DFT-r2SCAN gives an a-Lu2Zn2O5/Si stack (remark: a learned potential made the glass; this method failed its lab check) a density of the dielectric of 7.902 g cm⁻³ and an insulator's high-frequency relative permittivity ε_∞ of 3.849.
DFT-r2SCAN gives a film of Bi3Cd on a-Al2O3 (remark: a learned potential made the glass; this method failed a lab check: effective work function on HfO₂) an effective work function of 4.302 eV.
DFT-r2SCAN predicts that largely disordered Pb3Ti on amorphous Al2O3 with 2 O/nm² between them (remark: a learned potential made the glass) has a work function Φ of the detached electrode of 4.197 eV and an unrelaxed work of separation of 1.226 J m⁻².
r2SCAN+rVV10 with HSE06 band edges predicts that R-3m MgCN2(01-12) on Pnna GeAsSe(001) has a valence-band offset (film minus the substrate) of -0.05 eV and a conduction-band offset (film minus the substrate) of 2.70 eV.
r2SCAN+rVV10 predicts that C15 YPt2(110) deposited on MAX-phase V2GaC(0001) has a work of separation W_sep of 4.05 J m⁻², a shortest interatomic distance across the interface of 2.36 Å and a work function of the film minus that of the substrate of -0.41 eV.
r2SCAN+rVV10 predicts that Fm-3m Cu(111) on I-42m Cu2CdSiTe4(001) has a shortest interatomic distance across the interface of 2.36 Å and a potential step due to the interface dipole of 0.88 eV.
r2SCAN+rVV10 predicts that P63/mmc Ti3SiC2(0001) on P63/mcm Y5Si3(0001) has a work of separation W_sep of 3.33 J m⁻², a shortest interatomic distance across the interface of 2.50 Å and a work function of the film minus that of the substrate of 2.47 eV.
r2SCAN with HSE06 band edges predicts that the N-terminated diamond(110)/VRh interface (remark: this method failed its lab check) has a φ_Bn of 2.62 eV and a φ_Bp of 2.67 eV.
r2SCAN+rVV10 predicts that Fm-3m Co2MnSi(110) on P63/mmc LiO(11-20) has a shortest interatomic distance across the interface of 1.84 Å and a potential step due to the interface dipole of 1.67 eV.
r2SCAN+rVV10 with HSE06 band edges gives monoclinic SrBi2O4(100) on tetragonal BaHfN2(001) a valence-band offset (film minus the substrate) of -2.91 eV and a conduction-band offset (film minus the substrate) of -1.52 eV.
r2SCAN+rVV10 predicts that hexagonal ScTe(10-10) deposited on hexagonal TaSi2(10-11) has a work of separation W_sep of 1.02 J m⁻², a shortest interatomic distance across the interface of 2.59 Å and a work function of the film minus that of the substrate of -1.42 eV.
r2SCAN+rVV10 with HSE06 band edges predicts that Bi(0001) in contact with KBr(001) has a φ_Bn of 2.76 eV.